DFT results

r²SCAN+rVV10 run on α-cristobalite SiO2(101) with 4.9 single silanols per nm², etch step (*O)TiF3 + HF(g) + H2O(g) → *OH + H2O(g) + TiF4(g) (HF breaking the last Ti-O back bond, with H2O as the proton's relay; once the site has reacted with 2 HF; Ti in place of the reacting Si atom; the site also has a dative bond to *OH), 1.63 nm² cell finished: zero-point contribution to the pre-reaction co-adsorption energy of the two molecules = 0.20 eV, zero-point correction ΔE_ZPE to the energy of reaction from isolated reactants to isolated products = 0.05 eV